First-principles data

| Compound | Symmetry | Functional | Remark | E_f [eV atom⁻¹] | lab value |
|---|---|---|---|---|---|
| IrPtCu3Al5 | P4mm | DFT (PBEsol) | - | -0.48 | - |
| NiCoGe | I4mm | DFT-LDA | - | -0.12 | - |
| Bi2Se3S | Cm | r2SCAN+D3(BJ) | - | -0.37 | - |
| Cs2MgGeS4 | I-42m | hybrid DFT (HSE06) | - | -1.09 | - |
| Cs3RhF6 | C2/m | TM | doubtful: it includes the strain energy of another functional's geometry | -2.46 | - |
| La2PbZrO6 | R3 | SevenNet-0 (machine-learned potential) | - | -2.94 | - |
| Sn2HgBi2 | I4/mmm | optB86b-vdW | - | 0.10 | - |
| TiMo3Se6Te2 | Cm | PET-MAD-S 1.6 (machine-learned potential) | doubtful: it includes the strain energy of another functional's geometry | -0.71 | - |
| MnNi2 | C2/m | PET-OMat-S (machine-learned potential) | - | -0.03 | - |
| Li2PbSnS2Se2 | P-421m | PET-OMat-S (machine-learned potential) | - | -0.79 | - |
| α-cristobalite SiO2 | P41212 | DFT (r2SCAN) | - | -3.05 | formation enthalpy = -909.5 kJ/mol, or -3.142 eV/atom (α-cristobalite, 298 K) |
| Fe2ZnGa | I4/mmm | DFT (r2SCAN) | doubtful: it includes the strain energy of another functional's geometry | -0.04 | - |